Computed values

LAK on r²SCAN geometries predicts that an In atom (bonded to 6 O at 2.02 to 2.37 Å) in amorphous InGaZnO4 (cooled at 270 K/ps) (defect-free, quenched sample 3) (remark: such values missed their lab check, which had only other elements; a learned potential made the glass) has a ¹¹⁵In nuclear quadrupole coupling constant (C_Q) of -229 MHz.